Simulation summary

SrRuNi [Imma, No. 74] was studied in DFT-PBEsol, where its bulk elastic modulus equals 111 GPa.